Relaxed structures from a DFT study of Mo on Al's site near the interface of amorphous Al2O3 on monolayer MoS2

They can include metastable forms and reference structures, such as a clean host or a free molecule. Learned potentials proposed many of the starting structures, and made any amorphous part.

A periodic cell (Al59H8Mo17O94S32, charge +1, net moment 2 μB), relaxed in r2SCAN+rVV10:
210
Lattice="12.6898 0 0 0 10.9897 0 0 0 19.6064" pbc="T T T"
S 3.602 1.661 1.51
S 6.77 1.659 1.507
S 9.939 1.659 1.517
S 2.003 4.409 1.524
S 5.184 4.405 1.506
S 8.352 4.407 1.503
S 11.531 4.41 1.502
S 3.607 7.147 1.501
S 0.426 7.164 1.497
S 6.768 7.152 1.51
S 9.93 7.165 1.503
S 2.024 9.899 1.529
S 5.188 9.898 1.505
S 8.352 9.901 1.509
S 11.501 9.903 1.531
S 0.395 1.669 1.585
Mo 11.526 6.248 3.048
Mo 5.185 0.74 3.065
Mo 8.349 0.741 3.067
Mo 11.513 0.737 3.092
Mo 2.018 0.751 3.075
Mo 0.416 3.513 3.096
Mo 3.601 3.492 3.071
Mo 6.77 3.491 3.068
Mo 9.942 3.503 3.065
Mo 2.014 6.247 3.061
Mo 5.185 6.231 3.068
Mo 8.354 6.235 3.062
Mo 0.411 8.985 3.068
Mo 3.613 8.973 3.063
Mo 6.771 8.986 3.068
Mo 9.931 8.988 3.079
S 0.423 1.666 4.644
S 3.607 1.656 4.62
S 6.767 1.658 4.629
S 9.931 1.673 4.622
S 2.018 4.428 4.631
S 5.187 4.402 4.63
S 8.356 4.407 4.628
S 11.515 4.445 4.612
S 3.601 7.148 4.627
S 0.42 7.153 4.618
S 6.77 7.152 4.628
S 9.942 7.151 4.618
S 2.016 9.888 4.6
S 5.184 9.898 4.619
S 8.347 9.903 4.637
S 11.522 9.894 4.641
H 2.243 10.716 6.607
H 8.31 6.947 6.774
H 8.811 1.534 6.988
O 11.402 3.373 7.244
H 3.233 2.352 7.295
O 2.272 2.655 7.385
O 2.277 10.877 7.567
O 4.824 2.2 7.701
O 11.482 6.332 7.74
O 8.536 6.865 7.712
O 10.6 9.012 7.694
O 5.6 10.194 7.67
O 12.323 0.579 7.836
O 9.326 1.471 7.796
O 0.704 8.693 7.87
Al 11.089 1.892 8.009
O 6.792 4.56 7.969
O 3.919 4.959 7.987
O 1.061 5.372 8.058
Al 12.026 4.623 8.223
Al 10.165 7.447 8.234
O 3.482 8.123 8.237
Al 1.28 1.374 8.262
Al 5.315 3.762 8.306
Al 0.341 7.001 8.291
Al 11.973 9.83 8.265
Al 2.32 4.177 8.368
Al 5.467 0.782 8.47
Al 2.26 9.321 8.47
O 5.821 7.089 8.607
Al 7.252 6.033 8.681
Al 4.126 6.563 8.721
Mo 5.461 9.008 9.113
O 0.484 2.813 9.213
O 6.893 1.364 9.35
Al 8.727 1.546 9.52
O 2.215 1.113 9.737
O 10.677 1.938 9.763
O 11.548 4.677 9.93
O 10.098 7.167 9.946
O 4.694 10.967 9.888
O 2.751 3.83 10.035
O 0.136 7.252 10.021
O 5.329 3.621 10.129
O 12.019 9.915 10.051
O 9.32 0.037 10.248
O 2.053 9.598 10.217
O 3.665 6.239 10.427
O 7.661 6.16 10.393
O 6.944 9.274 10.386
Al 1.735 2.556 10.635
O 8.222 2.812 10.699
Al 11.811 3.031 10.729
Al 3.142 0.04 10.778
Al 11.075 0.238 10.842
Al 6.455 2.405 10.812
Al 11.479 6.253 10.794
O 4.656 8.572 10.912
Al 0.503 8.774 10.96
Al 4.015 4.571 11.09
Al 8.26 10.087 11.232
O 12.459 1.233 11.387
Al 8.961 7.146 11.39
Al 3.405 7.568 11.614
O 0.597 3.342 11.813
Al 5.695 9.852 11.799
Al 6.844 5.691 11.864
O 9.242 8.818 11.928
O 7.051 0.116 12.095
O 2.592 1.746 12.113
O 10.655 3.436 12.148
O 10.206 6.12 12.128
O 1.744 7.911 12.113
Al 8.915 3.235 12.239
O 5.304 5.048 12.304
O 12.558 5.719 12.3
O 3.999 10.513 12.294
O 12.066 8.436 12.391
O 5.931 2.36 12.527
O 2.891 4.434 12.585
O 10.588 10.83 12.561
O 7.678 4.367 12.754
O 7.77 6.843 12.82
Al 0.722 1.639 12.862
Al 1.033 4.48 13.122
Al 10.984 4.909 13.156
Al 0.481 7.17 13.186
Al 10.603 9.14 13.176
O 8.796 1.828 13.253
O 4.011 7.157 13.264
O 6.206 8.967 13.252
Al 7.057 1.242 13.616
Al 3.195 2.748 13.614
O 1.39 0.064 13.655
Al 10.313 1.091 13.742
Al 6.049 3.862 13.75
Al 3.153 10.862 13.753
Al 3.445 5.61 13.984
O 12.009 1.572 14.102
O 1.477 2.9 14.144
Al 8.117 5.738 14.165
O 1.607 5.902 14.151
Al 4.911 8.337 14.221
O 9.628 4.752 14.337
O 12.207 4.375 14.373
O 4.29 3.934 14.512
O 3.76 1.3 14.586
O 9.461 8.625 14.56
O 12.137 7.156 14.713
O 6.791 2.605 14.821
O 6.546 5.286 14.834
Al 7.478 9.147 14.81
O 3.649 9.513 14.826
O 6.948 10.909 14.836
O 11.692 9.759 14.869
Al 0.264 10.963 15.02
O 9.787 0.455 15.252
Al 12.585 2.836 15.419
O 6.024 8.257 15.563
Al 0.026 5.652 15.738
O 3.757 6.031 15.716
O 8.455 6.548 15.79
Al 10.081 7.174 15.864
Al 12.553 8.389 16.006
Al 9.876 4.36 16.085
O 1.171 9.619 16.074
Al 10.026 9.834 16.082
O 0.524 1.278 16.233
Al 4.099 1.428 16.339
O 10.797 2.84 16.268
Al 4.277 4.439 16.424
O 10.976 5.7 16.439
Al 2.896 9.546 16.424
O 8.247 9.635 16.481
Al 6.967 2.756 16.597
O 0.645 4.122 16.552
Al 7.038 5.504 16.631
Al 7.065 0.032 16.683
Al 9.839 1.42 16.724
O 3.305 2.942 16.747
O 0.982 6.989 16.687
O 8.288 4.123 16.798
O 10.928 8.393 16.812
O 5.725 1.313 16.896
Al 2.699 6.662 17.015
O 3.031 0.189 17.141
O 5.843 4.096 17.05
O 8.143 1.461 17.158
Al 5.576 8.102 17.25
O 3.641 8.194 17.302
O 10.563 0.02 17.525
Al 1.982 3.751 17.596
Al 1.395 0.765 17.65
O 6.289 6.65 17.729
O 5.962 9.807 17.749
O 2.944 5.167 17.9
H 11.35 10.853 18.082
H 5.407 10.267 18.39
O 1.553 2.323 18.57
O 0.37 10.752 18.597
H 0.65 10.048 19.184
H 0.998 2.313 19.375

A periodic cell (Al59H8Mo17O94S32, net moment 1 μB), relaxed in r2SCAN+rVV10:
210
Lattice="12.6898 0 0 0 10.9897 0 0 0 19.6064" pbc="T T T"
S 3.628 1.712 1.517
S 6.795 1.713 1.517
S 9.962 1.712 1.528
S 2.026 4.458 1.529
S 5.209 4.456 1.517
S 8.377 4.46 1.515
S 11.552 4.464 1.512
S 0.449 7.215 1.508
S 3.632 7.193 1.509
S 6.793 7.203 1.523
S 9.952 7.216 1.516
S 2.045 9.95 1.54
S 5.216 9.949 1.512
S 8.377 9.952 1.521
S 11.521 9.951 1.545
S 0.418 1.718 1.599
Mo 2.046 0.803 3.081
Mo 5.209 0.79 3.068
Mo 8.373 0.793 3.075
Mo 11.527 0.783 3.101
Mo 3.622 3.543 3.075
Mo 6.794 3.544 3.075
Mo 0.438 3.57 3.1
Mo 9.964 3.557 3.073
Mo 2.035 6.295 3.066
Mo 5.21 6.28 3.076
Mo 8.376 6.286 3.072
Mo 11.548 6.3 3.056
Mo 0.429 9.033 3.077
Mo 3.641 9.02 3.065
Mo 6.796 9.036 3.076
Mo 9.951 9.038 3.09
S 0.446 1.717 4.642
S 3.634 1.707 4.62
S 6.79 1.71 4.632
S 9.952 1.726 4.628
S 2.042 4.477 4.632
S 5.209 4.451 4.632
S 8.379 4.459 4.632
S 11.54 4.498 4.613
S 0.446 7.201 4.623
S 3.624 7.198 4.627
S 6.795 7.203 4.634
S 9.964 7.202 4.626
S 2.043 9.938 4.599
S 5.207 9.949 4.617
S 11.544 9.944 4.647
S 8.369 9.956 4.642
H 2.238 10.702 6.601
H 8.297 6.966 6.769
H 8.818 1.516 6.976
H 3.22 2.357 7.263
O 11.398 3.387 7.252
O 2.265 2.655 7.377
O 2.287 10.877 7.562
O 4.824 2.2 7.723
O 11.475 6.352 7.742
O 8.519 6.889 7.71
O 10.599 9.03 7.713
O 5.673 10.214 7.733
O 12.328 0.59 7.84
O 9.325 1.477 7.792
O 0.715 8.708 7.884
Al 11.084 1.897 7.989
O 6.783 4.577 7.989
O 3.901 4.939 7.987
O 1.055 5.385 8.067
Al 1.284 1.374 8.249
Al 12.014 4.648 8.211
Al 10.153 7.464 8.226
Al 5.311 3.767 8.308
Al 0.338 7.017 8.286
O 3.48 8.111 8.262
Al 11.981 9.841 8.263
Al 2.294 4.164 8.372
Al 5.474 0.812 8.518
Al 2.274 9.335 8.485
O 5.785 7.087 8.611
Al 7.237 6.06 8.681
Al 4.104 6.535 8.712
Mo 5.398 9.01 9.075
O 0.502 2.83 9.209
O 6.912 1.39 9.357
Al 8.74 1.567 9.518
O 2.21 1.114 9.731
O 10.684 1.952 9.752
O 4.716 0.032 9.95
O 11.549 4.691 9.924
O 10.091 7.174 9.941
O 2.756 3.83 10.038
O 0.132 7.264 10.02
O 5.333 3.63 10.138
O 12.023 9.928 10.053
O 9.322 0.055 10.248
O 2.055 9.61 10.23
O 3.654 6.24 10.428
O 7.65 6.186 10.395
O 6.916 9.308 10.366
Al 1.735 2.558 10.629
O 8.235 2.832 10.703
Al 11.818 3.045 10.716
Al 3.137 0.063 10.793
Al 11.076 0.251 10.837
Al 6.468 2.419 10.821
Al 11.474 6.265 10.787
O 4.649 8.58 10.882
Al 0.501 8.784 10.959
Al 4.016 4.575 11.09
Al 8.241 10.096 11.204
O 12.461 1.248 11.38
Al 8.957 7.162 11.385
Al 3.401 7.583 11.605
O 0.602 3.352 11.81
Al 5.69 9.89 11.751
Al 6.839 5.71 11.866
O 9.235 8.838 11.914
O 7.058 0.15 12.083
O 2.598 1.747 12.104
O 10.664 3.453 12.141
O 10.204 6.135 12.127
O 1.739 7.918 12.111
Al 8.924 3.256 12.242
O 5.3 5.066 12.308
O 12.556 5.728 12.298
O 3.983 10.497 12.3
O 12.062 8.444 12.391
O 5.93 2.379 12.531
O 2.896 4.437 12.585
O 10.598 10.842 12.558
O 7.679 4.383 12.747
O 7.77 6.859 12.823
Al 0.72 1.651 12.859
Al 1.038 4.488 13.12
Al 10.991 4.923 13.152
Al 0.481 7.178 13.185
O 6.204 8.999 13.217
Al 10.597 9.152 13.164
O 8.805 1.847 13.252
O 4.012 7.177 13.253
O 1.386 0.076 13.646
Al 7.064 1.256 13.61
Al 3.2 2.756 13.611
Al 10.317 1.101 13.74
Al 6.05 3.872 13.753
Al 3.149 10.87 13.757
Al 3.456 5.623 13.976
O 12.009 1.586 14.097
O 1.48 2.906 14.138
O 1.614 5.913 14.14
Al 8.121 5.746 14.159
Al 4.916 8.37 14.194
O 9.631 4.753 14.328
O 12.213 4.384 14.371
O 4.292 3.942 14.511
O 9.46 8.631 14.546
O 3.76 1.309 14.582
O 12.137 7.16 14.713
O 6.801 2.617 14.816
O 6.55 5.296 14.827
Al 7.482 9.163 14.79
O 3.657 9.53 14.828
O 6.951 10.921 14.826
O 11.686 9.769 14.868
Al 0.27 10.961 15.016
O 9.785 0.465 15.247
Al 12.588 2.84 15.419
O 6.028 8.275 15.538
Al 0.027 5.654 15.742
O 3.76 6.041 15.707
O 8.463 6.548 15.783
Al 10.086 7.179 15.857
Al 12.556 8.392 16.009
O 1.182 9.608 16.029
Al 9.875 4.364 16.08
Al 10.031 9.841 16.074
O 0.526 1.277 16.228
Al 4.096 1.434 16.34
O 10.797 2.845 16.264
Al 4.266 4.451 16.434
O 10.977 5.702 16.433
Al 2.897 9.556 16.425
O 8.251 9.643 16.463
Al 6.965 2.759 16.594
O 0.65 4.124 16.551
Al 7.036 5.504 16.622
Al 7.065 0.036 16.677
Al 9.841 1.424 16.725
O 3.3 2.946 16.745
O 0.982 6.988 16.684
O 8.287 4.126 16.789
O 10.927 8.397 16.804
O 5.726 1.319 16.882
O 5.84 4.099 17.038
Al 2.703 6.671 17.009
O 3.022 0.2 17.13
O 8.143 1.464 17.152
Al 5.575 8.109 17.228
O 3.644 8.199 17.289
O 10.572 0.022 17.511
Al 1.981 3.753 17.609
Al 1.389 0.776 17.659
O 6.281 6.654 17.701
O 5.961 9.808 17.732
O 2.957 5.168 17.88
H 11.348 10.843 18.082
H 5.489 10.226 18.463
O 0.382 10.687 18.53
O 1.542 2.327 18.574
H 0.636 10.203 19.32
H 1.035 2.308 19.417

A periodic cell (Al59H8Mo17O94S32, net moment 1 μB), relaxed in r2SCAN+rVV10:
210
Lattice="12.6898 0 0 0 10.9897 0 0 0 19.6064" pbc="T T T"
S 3.612 1.689 1.514
S 6.78 1.689 1.513
S 9.947 1.689 1.524
S 2.011 4.435 1.526
S 5.194 4.432 1.513
S 8.362 4.436 1.511
S 11.537 4.44 1.509
S 0.434 7.192 1.505
S 3.617 7.17 1.505
S 6.778 7.179 1.518
S 9.938 7.193 1.513
S 2.029 9.926 1.538
S 5.201 9.925 1.507
S 8.362 9.929 1.517
S 11.507 9.928 1.542
S 0.403 1.695 1.597
Mo 2.031 0.779 3.079
Mo 5.194 0.766 3.064
Mo 8.357 0.769 3.071
Mo 11.512 0.76 3.098
Mo 0.423 3.547 3.097
Mo 3.607 3.52 3.072
Mo 6.779 3.52 3.071
Mo 9.949 3.533 3.069
Mo 2.02 6.272 3.062
Mo 5.195 6.256 3.071
Mo 8.361 6.262 3.067
Mo 11.533 6.276 3.053
Mo 0.414 9.01 3.075
Mo 3.627 8.996 3.061
Mo 6.781 9.013 3.07
Mo 9.936 9.015 3.086
S 0.431 1.693 4.64
S 3.62 1.683 4.617
S 6.774 1.685 4.628
S 9.936 1.703 4.624
S 5.194 4.428 4.628
S 8.364 4.436 4.628
S 2.027 4.454 4.629
S 11.525 4.474 4.61
S 0.431 7.177 4.62
S 3.61 7.175 4.623
S 6.779 7.18 4.629
S 9.948 7.179 4.622
S 2.029 9.914 4.598
S 5.193 9.925 4.611
S 8.353 9.932 4.638
S 11.529 9.92 4.644
H 2.234 10.71 6.598
H 8.313 6.926 6.76
H 8.818 1.498 6.972
H 3.216 2.345 7.276
O 11.394 3.367 7.257
O 2.261 2.65 7.391
O 2.271 10.871 7.563
O 4.816 2.189 7.716
O 11.475 6.333 7.742
O 8.529 6.856 7.703
O 10.586 9.015 7.715
O 5.595 10.181 7.678
O 12.32 0.573 7.844
O 9.319 1.455 7.792
O 0.697 8.689 7.873
Al 11.078 1.879 7.996
O 6.791 4.544 7.984
O 3.914 4.951 7.991
O 1.052 5.365 8.065
Al 12.012 4.628 8.212
Al 10.155 7.444 8.226
O 3.477 8.115 8.242
Al 1.278 1.364 8.262
Al 5.309 3.754 8.302
Al 0.337 6.997 8.284
Al 11.97 9.825 8.262
Al 2.314 4.171 8.365
Al 5.465 0.772 8.47
Al 2.257 9.315 8.46
O 5.817 7.077 8.61
Al 7.251 6.024 8.673
Al 4.121 6.555 8.716
Mo 5.461 8.995 9.114
O 0.485 2.796 9.227
O 6.891 1.351 9.354
Al 8.724 1.535 9.512
O 2.219 1.102 9.74
O 10.674 1.927 9.758
O 11.546 4.671 9.925
O 10.093 7.156 9.941
O 4.701 10.955 9.896
O 2.746 3.827 10.036
O 0.133 7.245 10.018
O 5.324 3.615 10.131
O 12.019 9.909 10.052
O 9.316 0.029 10.248
O 2.054 9.587 10.213
O 3.663 6.233 10.426
O 7.659 6.153 10.388
O 6.945 9.261 10.392
Al 1.737 2.547 10.635
O 8.221 2.804 10.692
Al 11.816 3.021 10.715
Al 3.144 0.022 10.772
Al 11.073 0.233 10.837
Al 6.454 2.401 10.806
Al 11.476 6.245 10.787
O 4.656 8.564 10.918
Al 0.501 8.766 10.956
Al 4.011 4.565 11.087
Al 8.259 10.078 11.232
O 12.456 1.225 11.388
Al 8.96 7.138 11.385
Al 3.404 7.56 11.614
O 0.595 3.334 11.814
Al 5.694 9.843 11.798
Al 6.843 5.682 11.858
O 9.245 8.809 11.925
O 7.053 0.104 12.1
O 2.592 1.747 12.117
O 10.655 3.43 12.14
O 10.205 6.113 12.124
O 1.742 7.903 12.112
Al 8.915 3.227 12.231
O 5.302 5.042 12.302
O 12.556 5.713 12.299
O 3.996 10.507 12.295
O 12.066 8.431 12.392
O 5.933 2.352 12.522
O 2.888 4.433 12.585
O 10.583 10.824 12.558
O 7.678 4.359 12.746
O 7.768 6.835 12.814
Al 0.718 1.636 12.86
Al 1.031 4.473 13.121
O 8.796 1.822 13.248
Al 10.983 4.9 13.151
Al 0.478 7.164 13.186
Al 10.602 9.136 13.176
O 4.008 7.152 13.266
O 6.204 8.959 13.254
O 1.387 0.061 13.647
Al 7.057 1.236 13.615
Al 3.191 2.743 13.617
Al 10.312 1.085 13.741
Al 6.045 3.855 13.748
Al 3.151 10.859 13.754
Al 3.442 5.604 13.986
O 12.006 1.568 14.098
O 1.474 2.896 14.146
Al 8.116 5.73 14.158
O 1.603 5.897 14.15
Al 4.907 8.333 14.225
O 9.626 4.742 14.331
O 12.204 4.368 14.372
O 4.285 3.929 14.511
O 3.757 1.296 14.587
O 9.456 8.617 14.556
O 12.133 7.148 14.713
O 6.791 2.6 14.815
O 6.544 5.281 14.824
Al 7.473 9.143 14.812
O 3.652 9.513 14.826
O 6.943 10.904 14.836
O 11.681 9.755 14.864
Al 0.267 10.946 15.015
O 9.779 0.451 15.249
Al 12.584 2.825 15.42
O 6.019 8.261 15.568
Al 0.022 5.641 15.74
O 3.753 6.028 15.714
O 8.451 6.539 15.783
Al 10.077 7.167 15.861
Al 12.551 8.377 16.012
O 1.177 9.593 16.029
Al 9.871 4.35 16.081
Al 10.025 9.829 16.079
O 0.521 1.261 16.229
Al 4.09 1.421 16.345
O 10.792 2.832 16.265
Al 4.259 4.438 16.441
O 10.97 5.691 16.433
Al 2.891 9.542 16.426
O 8.246 9.63 16.476
Al 6.96 2.746 16.594
O 0.642 4.111 16.553
Al 7.029 5.492 16.622
Al 7.058 0.023 16.688
Al 9.836 1.411 16.726
O 3.294 2.933 16.749
O 0.976 6.974 16.688
O 8.281 4.114 16.786
O 10.923 8.384 16.806
O 5.72 1.307 16.888
O 5.835 4.086 17.037
Al 2.694 6.658 17.017
O 3.016 0.185 17.132
O 8.138 1.452 17.154
Al 5.568 8.095 17.256
O 3.635 8.187 17.297
O 10.568 0.01 17.513
Al 1.972 3.739 17.613
Al 1.382 0.76 17.66
O 6.275 6.635 17.713
O 5.958 9.796 17.752
O 2.949 5.153 17.885
H 11.344 10.83 18.082
H 5.494 10.213 18.489
O 0.374 10.669 18.529
O 1.533 2.311 18.575
H 0.63 10.188 19.32
H 1.024 2.29 19.418

A periodic cell (Al59H8Mo17O94S32, charge +1), relaxed in r2SCAN+rVV10:
210
Lattice="12.6898 0 0 0 10.9897 0 0 0 19.6064" pbc="T T T"
S 3.602 1.629 1.515
S 6.772 1.628 1.511
S 9.943 1.626 1.522
S 2.005 4.38 1.534
S 5.186 4.373 1.511
S 8.356 4.376 1.51
S 11.535 4.378 1.511
S 0.43 7.13 1.508
S 3.608 7.115 1.509
S 6.772 7.12 1.517
S 9.935 7.132 1.512
S 2.024 9.864 1.535
S 5.189 9.865 1.514
S 8.356 9.867 1.515
S 11.506 9.869 1.537
S 0.398 1.638 1.591
Mo 2.019 0.718 3.08
Mo 5.188 0.71 3.069
Mo 8.352 0.708 3.071
Mo 11.516 0.704 3.098
Mo 0.42 3.48 3.106
Mo 3.603 3.46 3.077
Mo 6.772 3.459 3.073
Mo 9.945 3.47 3.072
Mo 2.017 6.214 3.073
Mo 5.188 6.199 3.074
Mo 8.357 6.203 3.071
Mo 11.53 6.215 3.059
Mo 3.613 8.941 3.071
Mo 0.414 8.952 3.077
Mo 6.776 8.954 3.076
Mo 9.934 8.956 3.087
S 3.609 1.624 4.623
S 6.771 1.626 4.633
S 9.932 1.639 4.628
S 2.022 4.39 4.644
S 5.188 4.369 4.635
S 8.358 4.374 4.634
S 11.518 4.411 4.62
S 0.425 7.12 4.629
S 3.607 7.116 4.634
S 6.772 7.12 4.633
S 9.945 7.12 4.628
S 2.016 9.857 4.607
S 5.185 9.869 4.624
S 8.35 9.873 4.643
S 11.524 9.861 4.65
S 0.425 1.632 4.652
H 2.345 10.679 6.623
H 8.306 6.914 6.753
H 8.927 1.536 7.012
H 3.259 2.199 7.298
O 11.429 3.349 7.27
O 2.299 2.435 7.437
O 2.381 10.704 7.596
O 4.914 2.094 7.687
O 11.546 6.398 7.702
O 8.483 6.859 7.704
O 6.008 10.114 7.709
O 9.42 1.459 7.833
O 0.506 8.718 7.778
O 10.432 9.077 7.752
O 12.376 0.53 7.873
O 6.661 4.599 7.899
Al 11.188 1.87 8.048
O 3.786 4.743 8.036
O 0.995 5.169 8.075
O 2.548 7.381 8.081
Al 11.94 4.702 8.161
Al 0.591 6.938 8.235
Al 10.174 7.448 8.206
Al 5.253 3.697 8.308
Al 2.147 9.075 8.307
Al 11.88 9.802 8.275
Al 1.361 1.183 8.373
Al 5.64 0.744 8.458
Al 2.156 3.91 8.503
O 5.538 7.077 8.487
Al 7.136 6.05 8.62
Al 3.844 6.374 8.685
Mo 5.694 8.918 9.011
O 0.645 2.677 9.286
O 6.993 1.363 9.38
Al 8.824 1.556 9.55
O 10.78 1.912 9.804
O 4.861 10.808 9.766
O 2.305 0.908 9.874
O 11.573 4.63 9.901
O 10.093 7.113 9.909
O 0.161 7.191 9.973
O 5.379 3.605 10.129
O 2.802 3.652 10.142
O 2.12 9.335 10.056
O 12.059 9.9 10.066
O 9.384 0.042 10.272
O 7.542 6.243 10.324
O 3.644 6.17 10.445
O 6.961 9.29 10.43
Al 3.287 10.619 10.542
O 8.302 2.848 10.69
Al 11.498 6.218 10.749
Al 1.806 2.361 10.779
Al 6.534 2.436 10.82
Al 11.897 3.032 10.753
O 4.701 8.545 10.82
Al 11.156 0.24 10.876
Al 0.506 8.692 10.915
Al 4.021 4.513 11.125
Al 8.319 10.113 11.263
O 12.565 1.207 11.436
Al 8.976 7.148 11.355
Al 3.424 7.554 11.571
Al 6.827 5.711 11.835
Al 5.734 9.855 11.77
O 0.641 3.331 11.866
O 9.287 8.813 11.908
O 7.093 0.133 12.098
O 10.203 6.087 12.081
O 1.759 7.914 12.097
Al 8.961 3.276 12.248
O 10.709 3.434 12.164
O 3.999 10.496 12.184
O 2.598 1.767 12.341
O 5.308 5.04 12.31
O 12.563 5.725 12.301
O 12.076 8.429 12.378
O 5.99 2.379 12.523
O 2.893 4.47 12.64
O 10.608 10.851 12.579
O 7.695 4.399 12.715
O 7.777 6.864 12.766
Al 0.73 1.672 12.963
Al 1.042 4.51 13.151
Al 11.003 4.929 13.155
Al 0.491 7.186 13.188
O 4.031 7.2 13.238
O 6.216 8.999 13.236
Al 10.631 9.154 13.181
O 8.817 1.863 13.255
Al 3.14 0.045 13.611
Al 7.082 1.279 13.621
O 1.368 0.092 13.722
Al 3.173 2.827 13.727
Al 6.063 3.889 13.75
Al 10.323 1.119 13.757
Al 3.454 5.67 13.989
O 11.998 1.617 14.146
Al 8.124 5.776 14.131
O 1.607 5.959 14.16
Al 4.881 8.429 14.192
O 1.458 2.972 14.255
O 9.627 4.776 14.322
O 12.2 4.426 14.404
O 4.313 3.993 14.547
O 3.797 1.356 14.608
O 9.459 8.669 14.553
O 12.12 7.189 14.714
O 3.623 9.626 14.733
O 6.813 2.644 14.827
O 6.561 5.323 14.808
Al 7.468 9.187 14.814
O 6.949 10.949 14.838
O 11.691 9.786 14.877
Al 0.256 0.004 15.075
O 9.784 0.489 15.266
Al 12.579 2.885 15.466
O 5.99 8.325 15.54
O 3.755 6.089 15.717
Al 0.004 5.69 15.762
O 8.448 6.598 15.754
Al 10.076 7.215 15.853
Al 12.543 8.421 16.009
Al 9.868 4.397 16.079
O 1.151 9.661 16.125
Al 10.018 9.868 16.088
O 0.502 1.317 16.281
O 10.788 2.883 16.289
Al 2.899 9.623 16.346
Al 4.106 1.476 16.356
Al 4.274 4.5 16.441
O 10.953 5.742 16.446
O 8.239 9.669 16.484
Al 6.97 2.805 16.604
O 0.62 4.175 16.606
Al 7.036 5.556 16.606
Al 7.064 0.077 16.688
Al 9.84 1.458 16.736
O 0.964 7.029 16.693
O 3.306 2.994 16.762
O 8.284 4.176 16.796
O 10.917 8.428 16.817
O 5.732 1.365 16.913
O 5.846 4.151 17.047
Al 2.688 6.724 17.003
O 3.033 0.235 17.137
O 8.146 1.504 17.168
Al 5.554 8.158 17.226
O 3.627 8.267 17.248
O 10.566 0.055 17.535
Al 1.981 3.8 17.616
Al 1.403 0.796 17.676
O 6.28 6.708 17.696
O 5.955 9.856 17.745
O 2.944 5.227 17.896
H 11.348 10.899 18.098
H 5.376 10.323 18.358
O 1.568 2.362 18.59
O 0.391 10.814 18.675
H 0.629 9.961 19.04
H 1.014 2.352 19.394
